DFT results

We ran GGA-PBEsol on tetragonal TaZnAl in P4/nmm and found that its phonon-limited resistivity at 300 K is 22.0 μΩ cm.